| crystal | space group | case | theory | remark | result |
|---|---|---|---|---|---|
| adsorbed CH3C(CH3)CH3 on Si-terminated tetragonal WSi2(112) | - | - | RPBE//rev-vdW-DF2 | the same calculation in rev-vdW-DF2 missed its lab check | formation energy relative to CH4(g) and H2(g) 2.53 eV |
| the gas-phase reaction MoOF4 + Si(OH)(CH3)(OSiH3)2 → Mo(OSi(CH3)(OSiH3)2)(OH)F4 | - | second reactant: a molecular model of a silanol beside a methyl; surface modeled: a low-k organosilicate | ωB97X-D3(BJ) | - | singlet TS entropy relative to isolated reactants (T = 298 K, p = 1 bar) -203.1 J/(mol K); zero-point energy correction to the activation enthalpy from separated reactants (singlet pathway) -4.1 kJ mol⁻¹ |
| the gas-phase dissociation SeEt2 → SeEt + C2H5 | - | - | r2SCAN-D4//ωB97X-D3(BJ) | not checked against measurements | D_0 2.38 eV |
| first transition state for In–N bond cleavage in In(OH)2(H2O)-NHIn(OH)2(H2O) (InN cluster model) by HF in water | - | 3 further explicit waters, etchant at 1 mol/L, a path on which the metal first binds the new group; at this point: In-F forms | B3LYP-D4/C-PCM | - | In-N bond distance (bond to the leaving group) 2.156 angstrom; absolute value of the imaginary frequency 105 1/cm; length of the partially formed In-F bond 2.799 angstrom; ∠(forming bond, bond to LG) 79 deg |
| V-doped t-ZrO2 (P42/nmc) with 12.5% of cation sites substituted and 3.12% of cation sites vacant for charge compensation | - | stress-free, one quasi-random Zr27V4O64 cell | r2SCAN+rVV10 | the tetragonal cell is distorted, and is tetragonal only on average | mean net Bader charge of V 2.32 e; mean net Bader charge of Zr 2.69 e; mean net Bader charge of O -1.28 e |
| surface decomposition of CHC* to C2* + H* on the Al termination of RuAl(100) | - | - | rev-vdW-DF2 | not checked against measurements | energy of reaction with all species adsorbed separately 0.29 eV |
| α-cristobalite SiO2(101) surface with 2.4 OSi(CH3)3 and 2.4 OH groups per nm² | - | O atom (in a molecule with no bond to the surface; bonded to H and C; accepting an H bond from O, donating an H bond to O) of intact adsorbed MeOH, coverage 0.61 per nm² | r2SCAN ΔSCF on r2SCAN+rVV10 geometries | its lab check passed, but had no case like this; one of several forms of this termination | O 1s BE (vs. E_vac of the adsorbate-free surface, one-point calibration to experiment) 537.82 eV; O 1s binding energy shift relative to the substrate peak 0.55 eV; O 1s CLS in the initial-state approximation, relative to the substrate peak 0.17 eV; screening component of the substrate-referenced oxygen 1s binding-energy shift 0.38 eV |
| amorphous In-Ga-Zn oxide (In:Ga:Zn = 5:1:3) | - | O atom (neighbours In at 2.03 Å (which has 5 O), In at 2.17 Å (5 O), In at 2.36 Å (7 O), In at 2.38 Å (5 O); 1.8 Å from the defect) at an O vacancy holding one H (charge -1; as H on metal; the missing O was bonded to 3 In and 1 Zn; nearest metals In at 1.7 Å, Zn at 2.1 Å, In at 2.5 Å, In at 2.6 Å and In at 3.4 Å) | r²SCAN | such values missed their lab check; a learned potential made the glass; it may ionize in a larger cell; metals trap two of the electrons, and in HSE06 such forms are almost never as stable as charge +1 | ¹⁷O quadrupolar coupling constant C_Q 2.26 MHz; ηQ 0.63 |
| dissociative attachment of a free electron to POCl (gas phase, products PO⁻ and Cl) | - | - | ωB97M-V//ωB97X-D3(BJ) | not checked against measurements | 0 K thermochemical threshold energy 2.78 eV |
| a-InGaZnO (In:Ga:Zn = 1:1:2) | - | O atom (bonded to 1 In and 2 Zn; 3.55 Å from the defect) at interstitial H (charge -1; as a hydroxyl; nearest metals In at 2.5 Å, In at 2.6 Å, Zn at 2.6 Å, Zn at 2.8 Å and In at 2.9 Å) | LAK on r2SCAN geometries | such values missed their lab check; a learned potential made the glass; metals trap two of the electrons, and in HSE06 such forms are almost never as stable as charge +1 | ¹⁷O quadrupolar coupling constant C_Q -1.75 MHz |
| bare Cu2O(111) | - | ordered monolayer of the carboxylic acid C13H26O2 (R-COOH → RCOO* + H*, R = dodecyl, H* on a surface anion) | optB88-vdW on rev-vdW-DF2 geometries | this kind of calculation missed its lab check; a non-stoichiometric surface may be more stable; at one density or more, not every molecule is bonded to the surface; at one density or more, protons moved, so the layer isn't quite the equation's product; at one density or more, includes a rearrangement of the surface | more stable of the coverages 3.23 and 4.84 by energy per molecule 3.23 molecules/nm² |
| cobalt (Co) | P63/mmc | decohesion at a (0001) layer of rhenium atoms substituting for cobalt, 4.78 Re per nm² or 1 per 4 primitive cells of the plane, neutral cell, cut between atomic planes 1.98 Å apart | RPBE on rescaled PBEsol geometries | not checked against measurements | change in the work of rigid separation from the pure host value, per rhenium atom 0.33 eV; ideal cleavage strength (rigid separation, estimated at the opening where the PBEsol stress peaks) 30.9 GPa; peak traction change Δσ_max/σ_max,0 relative to the pure crystal (estimated at the PBEsol peak opening) 6.9 % |
| amorphous InGaZnO4 (a-InGaZnO4) | - | metal with a share of the trapped electrons at an O vacancy (charge 0) | LAK ΔSCF on r2SCAN geometries | not checked against measurements; a learned potential made the glass; some sites may ionize in a larger cell; some sites include a lasting rearrangement of the glass | mean shift in Zn 2p core-electron binding energy (ΔCEBE) across the 17 sites whose first coordination shell is 3 O, measured from the Zn average in the defect-free film -0.03 eV; mean shift in Zn 2p core-electron binding energy (ΔCEBE) across the 3 sites whose first coordination shell is 4 O, measured from the Zn average in the defect-free film -0.34 eV |
| Cl adatom on Ru(0001) precovered with 7.9 Cl atoms per nm² | - | 1.02 nm² cell | rev-vdW-DF2 | - | d_min(Cl–Ru), adsorbate Cl to surface Ru 2.50 angstrom |
| Al(CH3) adsorbate on Mo(111) | - | - | r2SCAN+rVV10//rev-vdW-DF2 | the same calculation in rev-vdW-DF2 missed its lab check | formation energy with Al(s), CH4(g) and H2(g) as reference states -1.33 eV |
| Zn substituting for Ni at the (110) twin boundary in MnP-type NiSi | - | 1.47 solute atoms per nm² | RPBE | not checked against measurements | E_seg at the most stable site vs. the same site type in bulk NiSi (negative if bound) -0.50 eV |
| the reactant complex of the gas-phase protolysis WH2Cp2 + HI → WH2CpI + CpH | - | singlet | ωB97X-D3(BJ) | - | entropy minus the summed entropies of the isolated reactants, all at 1 bar and 298 K -132.5 J/(mol K); sum of Hirshfeld charges on the atoms of the first reactant 0.11 e |
| amorphous Al2O3 with 7.2×10¹⁴ OH/cm² | - | GaCl3 adsorbed, 1.11 nm² cell, gas at 10 Pa | transition-state theory on r2SCAN+rVV10 | not checked against measurements; includes a surface proton's move; one patch of a glass that a learned potential made; the slab has a lower form | log₁₀ of the equilibrium fractional surface coverage of the undissociated molecule at 250 °C, reactions excluded 0.0 |
| iridium oxide (IrO2) | P42/mnm | - | TASK | not checked against measurements | areal ballistic conductance for transport normal to the (001) plane 0.515 ×10¹⁵ S/m²; areal ballistic conductance for transport normal to the (100) plane 0.686 ×10¹⁵ S/m²; areal ballistic conductance for transport normal to the (110) plane 0.651 ×10¹⁵ S/m²; areal ballistic conductance for transport normal to the (101) plane 0.573 ×10¹⁵ S/m²; areal ballistic conductance for transport normal to the (111) plane 0.605 ×10¹⁵ S/m²; average Sharvin conductance per unit area over all plane orientations 0.625 ×10¹⁵ S/m² |
| aqueous cleavage of the Ti-N bond of Ti(OOH)(OH)2-NHTi(OH)3 (a cluster model of titanium nitride in peroxide) by acid hydrolysis with H3O⁺ | - | 3 further explicit waters, etchant at 1 mol/L, hydrolysis | PBE0-D3(BJ)/SMD//B3LYP-D4 | this method missed its lab check; includes the metal's uptake of water; the metal may hold too few waters; forms with a further bridge, which can be much lower, were left out | relative Gibbs energy of the pre-reactive complex (25 °C, separated reactants as zero) -8.5 kJ mol⁻¹; Gibbs free energy of activation for Ti–N bond cleavage at 25 °C relative to the separated reactants 23.5 kJ mol⁻¹; ΔG(separated reactants → product complex) at 25 °C -67.6 kJ mol⁻¹ |
| CH3CH(CH3)NCHC adsorbed on the (111) facet of CoSi2 with Si as the terminating layer | - | - | rev-vdW-DF2 | this method missed its lab check | formation energy relative to CH4(g), NH3(g) and H2(g) 4.48 eV |
| gas-phase ligand exchange Rh(hfac)(CO)2 + AlH3 → RhH(CO)2 + AlH2(hfac) | - | hfac: hexafluoroacetylacetonate | transition-state theory with Eckart tunneling on PW6B95-D3(BJ)//ωB97X-D3(BJ) | not checked against measurements; in ωB97M-V at 300 °C it's limited by collisions, so only an upper bound; overstated, as the saddle lies below the reactants; the pair may be trapped as a complex | base-10 logarithm of the limiting high-pressure rate constant k∞ in cm³ molecule⁻¹ s⁻¹ at 100 °C -9.4; base-10 logarithm of the limiting high-pressure rate constant k∞ in cm³ molecule⁻¹ s⁻¹ at 200 °C -9.3; base-10 logarithm of the limiting high-pressure rate constant k∞ in cm³ molecule⁻¹ s⁻¹ at 300 °C -9.3; base-10 logarithm of the limiting high-pressure rate constant k∞ in cm³ molecule⁻¹ s⁻¹ at 400 °C -9.2 |
| bixbyite indium oxide | Ia-3 | manganese-for-indium substitution, in its lowest form at each charge | HSE | the supercell may bias an open shell's anisotropy; not checked against measurements | hydrostatic strain-induced shift in formation energy for charge state q = 0 at ΔV/V = -1.5% -97 meV; hydrostatic strain-induced shift in formation energy for charge state q = 0 at ΔV/V = +1.5% 90 meV; formation energy shift for q = 0 under -2% in-plane biaxial strain on (001), energetically preferred orientation -151 meV; formation energy shift for q = 0 under +2% in-plane biaxial strain on (001), energetically preferred orientation 88 meV; change in defect formation energy at -1% strain under uniaxial stress along [110] for charge state 0, most favorable orientation -72 meV; change in defect formation energy at +1% strain under uniaxial stress along [110] for charge state 0, most favorable orientation -27 meV |
| gaseous AsH(NHMe)2 | - | name: bis(methylamino)arsine | ωB97M-V//ωB97X-D3(BJ) | - | ΔE_relax (cation, neutral geometry → cation geometry) -0.66 eV |
| clean Si(001)-2x1 with its in-plane lattice constant changed by +3.0% | - | reaction Ge2H6(g) → GeH3* + GeH3* (dissociative adsorption; the two halves go to facing atoms of two dimer rows) at whichever two nearby dimer atoms give the lowest path (bare Si and bare Si), 2.51 nm² cell | RPBE//r2SCAN+rVV10 | not checked against measurements; the path was followed in a higher electronic state | energy change on going from the separated reactants to the product -1.55 eV |
| gaseous ZrCl4(OH2)⁻ | - | doublet, anion of: aquatetrachlorozirconium | ωB97X-D3(BJ) | - | maximum Cl-Zr-O angle 169 deg |
| rutile-phase TiO2 containing 2 B in place of Ti and 1 vacant O site per 8 formula units | - | lowest arrangement found, stress-free, space group P1, the ideal rutile cell's axes a ≤ b | LDA | the same calculation in PBEsol on the r2SCAN+rVV10 structure missed its lab check; the rutile cell is probably only metastable | electronic contribution to the permittivity along a 5.25; ε^∞_bb 5.06; ε^∞_cc 6.56 |
| aluminum nitride (AlN) | - | calcium-for-aluminum substitution, net spin 2 μB at charge +1 and 1 μB at charge 0 | r²SCAN | such values missed their lab check | effective phonon frequency ħΩ for charge state +1 in the +1/0 configuration coordinate diagram 38 meV; E(q = 0, Req of q = +1) − E(q = 0, Req of q = 0) 0.40 eV; dimensionless Huang–Rhys coupling constant S for the defect relaxing in charge state 0 from its charge +1 geometry 6.7; effective phonon frequency ħΩ for charge state 0 in the +1/0 configuration coordinate diagram 42 meV; emission linewidth at 0 K for electron capture by the +1 charge state 0.39 eV |
| the aqueous conversion of [LaF3(H2O)5] (distorted dodecahedral, singlet) to [LaF3(H2O)2] (square pyramidal, singlet) | - | balanced by liquid water | PBE0-D3(BJ)/SMD//B3LYP-D4 with no outer waters | not checked against measurements | standard free energy change ΔG° at 25 °C -24.9 kJ mol⁻¹ |
| (100)-oriented Si0.5Ge0.5 with a 2×1 surface whose dimer atoms each carry one H | - | etch step (*GeH)(*Si)2Si(OH) + H2O(g) → (*Si)2Si(OH)2 + *GeH2 (H2O breaking the Si-Ge dimer bond), at the Si that starts bonded to O at 1.66, Si at 2.35, Si at 2.36 and Ge at 2.47 Å, whose 2.47 Å bond breaks, 1.22 nm² cell | rev-vdW-DF2//r2SCAN+rVV10 | r2SCAN+rVV10 missed its lab check on barriers; one random arrangement of the alloy | energy barrier from the adsorbed reactants to the transition state 1.07 eV; transition-state energy relative to the separated reactants 0.66 eV; back-reaction barrier 1.55 eV |
| W(110), with half a layer of O in threefold hollows (2×1) | - | etch step *W + *OH + HF(g) → *W-F + H2O(g) (HF turning OH into H2O; once the site has reacted with 1 HF), 1.13 nm² cell | rev-vdW-DF2//r2SCAN+rVV10 | not checked against measurements | intrinsic activation energy (relative to the adsorbed reactant) 0.44 eV; transition-state energy relative to the separated reactants -0.12 eV; reverse reaction barrier with the products still adsorbed 0.49 eV |
| monoclinic HfO2 | P21/c | interstitial C, net spin 0 μB at charge 0 and 1 μB at charge -1, in a metastable form at charge 0 | DD-r2SCAN | one charge is never the lowest (negative U) | mass-weighted displacement ΔQ between charge states 0 and -1 3.16 amu^½ Å; peak atomic displacement for the 0/-1 charge-state pair 0.37 angstrom |